First-principles data

At the ωB97M(2)//PBE0-D3(BJ) level, the gas-phase reaction [PbEt2]2 → 2 PbEt2 (remark: not checked against measurements) shows a dissociation enthalpy at 298 K of 41.3 kJ/mol.
According to r2SCAN, an O atom (bonded to 2 Ga and 1 Zn; 3.71 Å from the defect) at interstitial H (charge -1; as a hydroxyl; nearest metals Ga at 2.4 Å, Zn at 2.6 Å, In at 3.0 Å, Ga at 3.1 Å and Zn at 3.3 Å) in amorphous In-Ga-Zn oxide (In:Ga:Zn = 1:3:2) (remark: not checked against measurements; a learned potential made the glass; metals trap two of the electrons, and in HSE06 such forms are almost never as stable as charge +1; includes a lasting rearrangement of the glass; without the cell's charged background, about 0.2 eV higher per unit of positive charge; with the core hole its sign may differ) has an O 1s binding energy shift in the initial-state approximation, relative to the O mean in the pristine film of -0.22 eV and a change in the atom's initial-state O 1s binding energy on introducing the defect of -0.29 eV.
According to HSE06, Cr on Ga's site in InGaZnO4 (space group P2/m) (with its cations ordered, in its lowest form at each charge) (remark: the supercell may bias an open shell's anisotropy; not checked against measurements) has an E_f(strained) − E_f(unstrained) for q = +2 at EF = E_VBM, hydrostatic ΔV/V0 = -1.5% of 74 meV, an E_f(strained) − E_f(unstrained) for q = +2 at EF = E_VBM, hydrostatic ΔV/V0 = +1.5% of -75 meV, a formation energy at -2% (001) biaxial strain relative to the unstrained crystal, charge state +2, Fermi level at the valence band maximum of -184 meV, a formation energy at +2% (001) biaxial strain relative to the unstrained crystal, charge state +2, Fermi level at the valence band maximum of 154 meV, a formation energy change ΔE_form at the VBM for defect charge +2 (uniaxial stress ∥ [100], -1% strain) of 0 meV and a formation energy change ΔE_form at the VBM for defect charge +2 (uniaxial stress ∥ [100], +1% strain) of -3 meV.
According to r²SCAN-D4//ωB97X-D3(BJ), gaseous HfCl4 (name: hafnium tetrachloride) (remark: not checked against measurements) has a vertical IE of 11.15 eV, an adiabatic IP of 11.20 eV, a vertical electron affinity of 0.45 eV, an adiabatic electron affinity of 1.12 eV and a vertical detachment energy of the anion of 2.33 eV.
According to r²SCAN+rVV10, La-doped antipolar orthorhombic Pbca Hf₀.₅Zr₀.₅O₂ with 6.25% La on the cation sites and 1.56% charge-compensating O vacancies on the O sites (epitaxial constraint: polar phase (111), biaxial strain +1%, orientation of lowest energy for this phase, 1 SQS, Hf₁₅Zr₁₅La₂O₆₃) has a volume per cation of 34.30 Å3 and an average in-plane normal stress, (σ1 + σ2)/2, tension positive of 3.5 GPa.
According to r2SCAN, a Ga atom (bonded to 4 O; 3.48 Å from the defect) at an O vacancy (charge +2; the missing O was bonded to 1 In, 1 Ga and 2 Zn; nearest metals Zn at 1.7 Å, Zn at 2.1 Å, Ga at 2.3 Å, In at 2.7 Å and Zn at 3.1 Å) in amorphous InGaZnO_x (In/Ga/Zn molar ratio 1/1/4) (remark: such values missed their lab check; a learned potential made the glass) has a ⁷¹Ga quadrupole coupling C_Q (eQV_zz/h) of -8.5 MHz and an EFG asymmetry parameter η of 0.88.
According to scalar-relativistic r²SCAN, a free pair of neutral hydrogen and tungsten atoms (lowest-energy state found, μ > 0 for W(δ+) polarity) has a μ at 0.7 Å separation of 0.29 D, a μ at 0.8 Å separation of 0.52 D, a μ at 0.9 Å separation of 0.72 D, a μ at 1 Å separation of 0.90 D, a μ at 1.1 Å separation of 1.05 D and a μ at 1.2 Å separation of 1.18 D.
At the r2SCAN level, the bcc-Ta(110)/hcp-Ru(0001) interface (lowest-energy arrangement of 3 small cells, stack read upward, surface cells matched 9:11, imposed strain up to 0.1%, close-packed-row misorientation 5°, two-plane interfacial mixing by random swaps of ~25% of those planes' atoms) (remark: the mixing is imposed, and needn't be stable) shows a shortest Ta–Ru distance across the interface between the lower Ta and upper Ru slabs of 2.52 Å.
At the rev-vdW-DF2//r²SCAN+rVV10 level, the reaction CH3* + H* → CH4(g) (recombinative desorption) at two neighbouring atoms of a step's edge (C-CH3 and C-H) on otherwise hydrogen-terminated 4H-SiC(0001) surface with steps one bilayer high (periodic surface cell, 2.62 nm²) (remark: not checked against measurements) shows a reaction energy including product desorption of 3.10 eV.
At the ωB97M-V level, the gas-phase reaction TaEt5 → TaHEt4 + C2H4 (remark: not checked against measurements; the saddle lies below the separated products) shows a ΔH‡_298K for a single step of 95.0 kJ/mol, a single-step Gibbs free energy barrier at 298 K and 1 bar of 97 kJ/mol, a single-step Gibbs free energy barrier at 500 K and 1 bar of 99 kJ/mol, a single-step Gibbs free energy barrier at 700 K and 1 bar of 102 kJ/mol and an activation entropy ΔS‡ at T = 298 K and p = 1 bar for a single step of -8 J/(mol K).
At the r2SCAN level, an In atom (bonded to 5 O; 3.94 Å from the defect) at an O vacancy holding one H (charge -1; as H on metal; the missing O was bonded to 3 In and 1 Zn; nearest metals Zn at 1.8 Å, In at 1.8 Å, In at 2.2 Å, Zn at 2.9 Å and In at 3.2 Å) in amorphous ternary oxide containing indium and zinc in a mole ratio of 2 to 1 (remark: not checked against measurements; a learned potential made the glass; it may ionize in a larger cell; metals trap two of the electrons, and in HSE06 such forms are almost never as stable as charge +1; without the cell's charged background, about 0.2 eV higher per unit of positive charge; with the core hole its sign may differ) shows an In 1s binding energy shift in the initial-state approximation, relative to the In mean in the pristine film of 0.49 eV and a change in the atom's initial-state In 1s binding energy on introducing the defect of 0.00 eV.
According to PBEsol, Hf₀.₅Zr₀.₅O₂ in the orthorhombic Pbcn structure with 6.25% C substitution on the cation sublattice (fully relaxed, single Hf₁₅Zr₁₅C₂O₆₄ SQS) (remark: not checked against measurements) has a shortest pseudocubic lattice parameter of 4.893 Å, an intermediate edge length of the pseudocubic cell of 5.222 Å and a pseudocubic long-axis length of 5.738 Å.